DFT results

compound	system	theory	remark	result
Si(100)-(2×1), with one H on each dimer atom	etch step (*Si)2(*SiH)Si(OH) + H2O(g) → (*Si)(*SiH)Si(OH)2 + *SiH (H2O breaking the Si-Si back bond), 1.18 nm² cell	RPBE//r²SCAN+rVV10	not checked against measurements	E_ads = E(surface + reactant) − E(surface) − E(reactant) -0.14 eV; reaction energy from separated reactants to product 0.20 eV; ΔE_rxn (separated reactants → product, best site found) 0.16 eV
amorphous SiO2 with a surface OH density of 4.1 nm⁻²	reaction O-H* + SiHCl3 → O-SiCl3* + H2 (first ligand exchange), A_cell = 1.45 nm²	rev-vdW-DF2//r²SCAN+rVV10	not checked against measurements; one patch of a glass that a learned potential made	E(pre-reaction complex) − E(surface) − E(gas-phase reactant) -0.63 eV; net energy change from isolated reactants to isolated products -1.04 eV; reaction energy ΔE at the best site sampled, with reactants and products at infinite separation -1.31 eV; energy of the adsorbed products relative to the separated reactants, prior to desorption -1.09 eV; desorption energy of the gas-phase product 0.05 eV